DFT results

- aqueous wet-etch step in which two HF together break the Si-O bond of the SiO₂ model Si(OH)₂F-OSi(OH)₃, 3 more waters included explicitly, 1 mol dm⁻³ etchant with its components already associated, proceeds associatively: LC-ωPBE-D3(BJ)/SMD//B3LYP-D4 (remark: this method missed its lab check) overall free-energy barrier ΔG‡ (25 °C, largest climb from the reactants or any earlier minimum) 45.7 kJ mol⁻¹, per-bond log10 TST rate (rate in s⁻¹) for 1 M preassociated etchant at T = 25 °C 4.8
- aqueous ligand substitution [TaO(OH)₃(H₂O)₂] + H₄SiO₄ → [Ta(H₃SiO₄)(OH)₄(H₂O)] + H₂O, ligand, in any protonation state: silicate: ωB97M-V/SMD//B3LYP-D4 with 12 explicit outer waters plus a DLPNO-CCSD(T) correction found without them (remark: not checked against measurements, and ωB97M-V/SMD's mean absolute error on binding constants is 1.8 log units) logarithmic equilibrium constant log K at 25 °C -0.4
- amorphous In-Ga-Zn oxide (In:Ga:Zn = 3:1:1), Ga atom (bonded to 5 O; to 4 O without the defect; 3.87 Å from the defect) at interstitial H (charge -1; as a hydroxyl; nearest metals In at 2.5 Å, In at 2.6 Å, In at 2.7 Å, Zn at 2.8 Å and In at 2.8 Å): r²SCAN (remark: not checked against measurements; a learned potential made the glass; metals trap two of the electrons, and in HSE06 such forms are almost never as stable as charge +1; includes a lasting rearrangement of the glass; without the cell's charged background, about 0.2 eV higher per unit of positive charge; with the core hole its sign may differ) initial-state ΔBE(Ga 1s) vs. the Ga mean in the defect-free film -0.09 eV, change in the atom's initial-state Ga 1s binding energy on introducing the defect -0.21 eV
- In-Ga-Zn oxide (amorphous, 3:1:2 metal atomic ratio), O atom (bonded to 3 In; 3.72 Å from the defect) at interstitial H (charge -1; as H on metal; nearest metals Ga at 1.8 Å, In at 1.8 Å, Zn at 2.9 Å, In at 3.0 Å and In at 3.3 Å): r²SCAN (remark: not checked against measurements; a learned potential made the glass; usually not the lowest form at this charge; without the cell's charged background, about 0.2 eV higher per unit of positive charge; with the core hole its sign may differ) initial-state ΔBE(O 1s) vs. the O mean in the defect-free film -0.74 eV, change in the atom's initial-state O 1s binding energy on introducing the defect 0.11 eV
- a-InGaZnO₄ (low density, 5.24 g/cc), O atom (bonded to 3 In and 1 Zn; 3.42 Å from the defect) at an O vacancy holding one H (charge -1; as H on metal; the missing O was bonded to 1 In, 1 Ga and 1 Zn; nearest metals Ga at 1.7 Å, Zn at 1.9 Å, Zn at 2.9 Å, In at 3.2 Å and In at 3.6 Å): r²SCAN (remark: such values missed their lab check; a learned potential made the glass; it may ionize in a larger cell; metals trap two of the electrons, and in HSE06 such forms are almost never as stable as charge +1) C_Q(¹⁷O) 3.69 MHz, quadrupolar asymmetry parameter ηQ 0.48
- V_Mo+H_ad defect complex in freestanding 2H-MoTe₂ (monolayer): r2SCAN+rVV10 + SOC (remark: the same atoms are lower as another defect; such values missed their lab check) E(0/−1) - E_VBM 0.64 eV, E_CBM - E(0/−1) 0.39 eV, ε(0/-1) vs. vacuum -4.30 eV, E(−1/−2) - E_VBM 1.32 eV, E_CBM - E(−1/−2) -0.29 eV, ε(-1/-2) vs. vacuum -3.62 eV
- Ta((CH3)3CN)N adsorbed on N-terminated ε-TaN(10-11): r2SCAN+rVV10//rev-vdW-DF2 (remark: the same calculation in rev-vdW-DF2 missed its lab check) formation energy relative to Ta(s), CH₄(g), NH₃(g) and H₂(g) 0.60 eV
- interstitial hydrogen in amorphous indium gallium zinc oxide (In:Ga:Zn = 1:1:4), mean of O bonded to 2 In and 1 Zn: r²SCAN (remark: a learned potential made the glass; not checked against measurements) energy relative to the mean O site, charge state +1 -0.26 eV
- aqueous oxidation of the Si-Si bond of Si(OSiH3)(SiH3)2-SiH3 (a cluster model of silicon under its native oxide) by HO2⁻, extra explicit H2O: 3, etchant: 1 mol/L, reaction type: multistep oxidation: PBE0-D3(BJ)/SMD//B3LYP-D4 (remark: this method missed its lab check; the change with temperature is unreliable; rough, as its top isn't a saddle) log₁₀(k_TST/s⁻¹) per bond (80 °C, [etchant] = 1 M) 7.3
- In-Ga-Zn oxide (amorphous, 1:2:1 metal atomic ratio), O atom (bonded to 2 In and 1 Ga; 3.58 Å from the defect) at an O vacancy holding one H (charge -1; as H on metal; the missing O was bonded to 1 In and 2 Ga; nearest metals In at 1.6 Å, Ga at 1.7 Å, Ga at 2.0 Å, Zn at 3.4 Å and In at 3.8 Å): r²SCAN (remark: such values missed their lab check; a learned potential made the glass; metals trap two of the electrons, and in HSE06 such forms are almost never as stable as charge +1) C_Q(¹⁷O) 5.00 MHz, quadrupolar asymmetry parameter ηQ 0.46
- wurtzite AlN (space group P63mc), Pt on Al's site, charge -3, atom: N with 3 Al at 1.79 to 1.80 Å, 2.5 Å from the defect: HSE06 ΔSCF on r2SCAN geometries (remark: such values missed their lab check) N 1s BE shift vs. pristine crystal -2.79 eV
- SiH₂I* → SiH₂* + I* on C49 TiSi₂(021) (Si-terminated, a < c < b setting): harmonic transition-state theory on RPBE//rev-vdW-DF2 log10 of the forward rate constant in s⁻¹ at 200 °C 6.3, log10 of the forward rate constant in s⁻¹ at 300 °C 7.4, log10 of the forward rate constant in s⁻¹ at 400 °C 8.2, log10 kb (s⁻¹ per site, unit coverages) at 300 °C 5.0
- gaseous NiCl2(PH3), name: dichloro(phosphine)nickel: ωB97M-V//ωB97X-D3(BJ) (remark: not checked against measurements) adiabatic ionisation energy 9.27 eV, VEA 2.27 eV, adiabatic electron affinity (AEA) 2.54 eV, E(neutral) − E(anion) at the anion's equilibrium geometry 2.83 eV
- m-HfO₂(001) between two TaC(001) contacts, mean line of the regular O atoms 3 to 5.5 Å from the metal in the monoclinic HfO2(001) in a stack: PBEsol ΔSCF on r2SCAN geometries (remark: one small model of the interface; the oxide's binding energies are probably too high) O 1s XPS peak position in binding energy (EF = 0, calibrated to one measured peak) 531.56 eV
- HfSiO4 (space group I41/amd), interstitial H next to interstitial H, charge -2, C2 symmetry, local vibrational mode: the highest of 4, shared by the defect's H and H: PBEsol at r2SCAN's lattice harmonic frequency 2090 1/cm
- zinc-blende InP (space group F-43m), vacancy of In next to a vacancy of P, charge -1, spin 1/2, about C3v symmetry, nucleus: P with 4 In at 2.53 to 2.61 Å, 2.53 Å from the atom with the most spin, mean of 6 alike: HSE (remark: this charge is never the stable one; the isotropic part lacks core polarization) isotropic ³¹P hyperfine coupling constant 12.8 MHz, ³¹P anisotropic hyperfine coupling constant b (A∥ = a + 2b) 5.61 MHz